Calculated properties

hydrogen-terminated Ge(001)-2×1 surface, reaction Si2H6(g) + H* → Si2H5* + H2(g) (exchange with a surface group; the molecule's Si atom gives one of its own H atoms to the leaving group, and takes the surface's) at a surface Ge atom, 2.56 nm² cell by r2SCAN+rVV10 -> lower-bound estimate of the transition structure's imaginary frequency 892 cm-1
(101)-oriented SiO2 in the alpha-cristobalite phase with 4.9 surface F atoms per nm², etch step (*O)2SiF2 + CF3(g) → (*O)SiF2(CF3) + *O• (CF3• breaking the Si-O back bond, from the Si side; once the site has reacted with 1 HF), 1.63 nm² cell by r2SCAN+rVV10 (remark: so low a frequency is only rough) -> TS imag. freq. (lower limit) 182 cm-1